Calculated properties

## cluster of 5 Bi atoms on Ag(111), lowest-energy 3D or upright configuration
r2SCAN+rVV10 results
d_min(Bi-Bi) in the cluster: 3.01 Å
shortest adsorbate–Ag(surface) distance: 2.86 Å
Q_Bader of the cluster: 0.40 e
total Hirshfeld spin moment of the cluster: 0.0 μ_B
E_adh (vs. isolated cluster at its as-adsorbed geometry, positive if bound): 5.79 eV